{"compound": "subsurface Cl interstitial at the Si-terminated NbSi2(10-12) surface", "system": "1.0 chlorine atoms per nm², in the most stable of the sites lying 2.15 to 4.3 Å under the surface", "method": "BEEF-vdW on rescaled rev-vdW-DF2 geometries", "remark": "the same calculation in rev-vdW-DF2 missed its lab check on pure metals; metastable, as a structure with a displaced host atom lies over 1 eV lower; reference state: a host atom moved far off its site", "ΔE relative to on-surface Cl [eV]": 7.63}